DFT results

PtZr6Cl15 (Im-3m, #229) by r²SCAN+rVV10 → formation energy -2.03 eV atom⁻¹
C12H10CuIN4 (P-1, #2) by r²SCAN+rVV10 → volume 11.1 Å^3/atom